Calculated properties

Formula & Space group & System & Theory & Remark & Result \\
\hline
Li-Mg-Pt compound LiMgPt₂ & #225 & (211) facet & r2SCAN meta-GGA & - & work function 4.03 eV \\
tantalum vanadium sulfide TaVS₄ & #26 & (001) facet & r²SCAN+rVV10 & - & surface energy 0.18 J/m2 \\
ordered NaHoSn₀.₅Ge₁.₅Te₄ & #6 & - & HSE06 hybrid DFT & 4f levels left out & theoretical least direct gap 0.98 eV; theoretical band gap with spin-orbit coupling 0.90 eV \\
barium gadolinium telluride Ba₂Gd₅Te₇ & #139 & (001) facet & r2SCAN meta-GGA & - & surface energy 0.27 J/m2 \\
magnesium cobalt oxide MgCo₂O₄ & #227 & (100) facet, on: cation, u: Co 0.5 & r²SCAN+U with 0.5 eV on Co & - & adsorption energy of H2O on a metal or metalloid ion -1.47 eV; adsorption energy of NH3 on a metal or metalloid ion -1.65 eV; adsorption energy of H2O on a metal or metalloid ion less that of NH3 0.18 eV \\
KNaGe₂O₅ & #14 & - & r²SCANh & - & theoretical least direct gap 4.71 eV; theoretical band gap with spin-orbit coupling 4.71 eV; density 3.37 g/cm³ \\
HfTa2O7 & Pnna & - & r2SCAN meta-GGA & - & bulk modulus 155 GPa \\
silver ruthenium oxide Ag₄Ru₆O₁₉ & #197 & - & r2SCAN meta-GGA & - & net magnetic moment 0.05 μB/atom \\
Na14Cd3Sb4O20 & P1 & - & HSE06 hybrid DFT & - & theoretical least direct gap 3.59 eV \\
calcium palladium oxide Ca₄PdO₅ & #87 & spin polarisation off & r²SCAN+rVV10 & - & volume 13.1 Å³/atom \\
gallium lead tin antimonide Ga₁₅PbSnSb₁₅ & #8 & (111̄) facet & r2SCAN meta-GGA & - & surface energy 0.55 J/m2 \\
Sr₃Ir₈Ge₇Si & #38 & - & r2SCAN meta-GGA & - & bulk modulus 104 GPa \\
thallium vanadium oxide TlV₃O₉ & #15 & - & HSE06 hybrid DFT & - & theoretical least direct gap 3.68 eV \\
cobalt thorium nitride CoThN & #131 & - & r2SCAN meta-GGA & - & bulk modulus 164 GPa \\
Sr8Sn2Se3S & C2/m & - & HSE06 hybrid DFT & - & theoretical least direct gap 0.85 eV; theoretical band gap with spin-orbit coupling 0.80 eV \\
Zr₃TeO₈ & #2 & - & r2SCAN meta-GGA & - & volume 12.4 Å³/atom \\